indium zinc oxide (amorphous, 2 In per 1 Zn), hydroxyl's H at an O vacancy holding two H (charge +2) by LAK on r²SCAN geometries (remark: such values missed their lab check, which had only other elements; a learned potential made the glass; some sites include a lasting rearrangement of the glass) => size of the quadrupole coupling C_Q of ²H (mean over 8 sites) 0.247 MHz, size of the quadrupole coupling C_Q of ²H (lowest of 8 sites) 0.135 MHz, size of the quadrupole coupling C_Q of ²H (highest of 8 sites) 0.305 MHz, scatter (1σ) of the size of the quadrupole coupling C_Q of ²H (over 8 sites) 0.056 MHz
amorphous In-Zn oxide (In:Zn = 1:2), hydroxyl's H at interstitial H (charge -1; with two electrons trapped on metals) by LAK on r²SCAN geometries (remark: such values missed their lab check, which had only other elements; a learned potential made the glass; most sites may ionize in a larger cell; most sites include a lasting rearrangement of the glass; most sites are probably less stable than at charge +1) => size of the quadrupole coupling C_Q of ²H (mean over the 8 sites where its O is bonded to 1 In and 2 Zn) 0.251 MHz, size of the quadrupole coupling C_Q of ²H (mean over the 3 sites where its O is bonded to 2 Zn) 0.250 MHz, size of the quadrupole coupling C_Q of ²H (mean over the 7 sites where its O is bonded to 3 Zn) 0.261 MHz
In-Ga-Zn oxide (amorphous, 5:1:6 metal atomic ratio), H on metal at an O vacancy holding one H (charge +1) by DFT-r2SCAN (remark: such values missed their lab check, which had only other elements; a learned potential made the glass; some sites include a lasting rearrangement of the glass) => size of the quadrupole coupling C_Q of ²H (mean over the 6 sites where it's bonded to 1 In and 1 Zn) 0.047 MHz
In-Ga-Zn oxide (amorphous, 3:2:1 metal atomic ratio), H on metal at an O vacancy holding one H (charge +1) by HSE06 on r²SCAN geometries (remark: such values missed their lab check, which had only other elements; a learned potential made the glass; some sites include a lasting rearrangement of the glass) => size of the quadrupole coupling C_Q of ²H (mean over 25 sites) 0.056 MHz, size of the quadrupole coupling C_Q of ²H (lowest of 25 sites) 0.021 MHz, size of the quadrupole coupling C_Q of ²H (highest of 25 sites) 0.091 MHz, scatter (1σ) of the size of the quadrupole coupling C_Q of ²H (over 25 sites) 0.020 MHz, size of the quadrupole coupling C_Q of ²H (mean over the 3 sites where it's bonded to 1 Ga and 1 Zn) 0.082 MHz, size of the quadrupole coupling C_Q of ²H (mean over the 7 sites where it's bonded to 2 In) 0.043 MHz